Simulation summary

Nd5O4(TeO3)2Cl3 [C2/m]; r²SCAN (remark: 4f levels left out); E above hull: 0.0 meV per atom; mass density: 5.60 g/cc; ΔHf (incl. SOC): -2.830 eV/atom
InCuSc [P-6m2]; r²SCAN; cell volume per atom: 19.0 Å^3/atom